Computed values

r2SCAN meta-GGA predicts that monoclinic Cu₂Ga₃Mg₂ (C2/m, No. 12) has a mean Bader charge on magnesium atoms of 1.57 e, a mean Bader charge on copper atoms of -0.95 e and a mean Bader charge on gallium atoms of -0.41 e.
r²SCAN+rVV10 predicts that Al2BiP (I-42d) has a mean Bader charge on aluminum atoms of 1.93 e, a mean Bader charge on bismuth atoms of -1.66 e and a mean Bader charge on phosphorus atoms of -2.20 e.
r2SCAN meta-GGA predicts that hexagonal ScZn₆Zr (P6̄m2, No. 187) has a mean Bader charge on scandium atoms of 1.48 e, a mean Bader charge on zirconium atoms of 1.36 e and a mean Bader charge on zinc atoms of -0.47 e.
r2SCAN meta-GGA predicts that monoclinic Pd₂Rh₂Ti₃ (C2/m, No. 12) has a mean Bader charge on titanium atoms of 1.46 e, a mean Bader charge on rhodium atoms of -1.19 e and a mean Bader charge on palladium atoms of -0.99 e.
r²SCAN+rVV10 predicts that monoclinic AsTe₄Ti (C2/m, No. 12) has a mean Bader charge on titanium atoms of 1.49 e, a mean Bader charge on arsenic atoms of 0.18 e and a mean Bader charge on tellurium atoms of -0.42 e.
r²SCAN+rVV10 predicts that triclinic BiCdSb (P1̄, No. 2) has a mean Bader charge on cadmium atoms of 0.17 e, a mean Bader charge on bismuth atoms of 0.11 e and a mean Bader charge on antimony atoms of -0.28 e.
r2SCAN meta-GGA predicts that trigonal LuO₆Rb₃Sb₂ (P3̄m1, No. 164) has a mean Bader charge on rubidium atoms of 0.83 e, a mean Bader charge on lutetium atoms of 2.26 e, a mean Bader charge on antimony atoms of 1.72 e and a mean Bader charge on oxygen atoms of -1.36 e.
r2SCAN meta-GGA gives Tl2TiCl2F4 (C2/m) a mean Bader charge on thallium atoms of 0.85 e, a mean Bader charge on titanium atoms of 2.42 e, a mean Bader charge on chlorine atoms of -0.65 e and a mean Bader charge on fluorine atoms of -0.71 e.